Computed values

- gaseous AlMe3(CO), name: carbonyltrimethylaluminium: binary-encounter-Bethe (BEB) theory on Hartree-Fock orbitals with an ωB97M-V threshold (remark: not checked against measurements) σ_ion (total, electron impact, 10 eV) 0.160 Å², σ_ion (total, electron impact, 12 eV) 0.832 Å², σ_ion (total, electron impact, 15 eV) 2.19 Å², σ_ion (total, electron impact, 20 eV) 5.58 Å², σ_ion (total, electron impact, 30 eV) 10.4 Å², σ_ion (total, electron impact, 50 eV) 14.3 Å²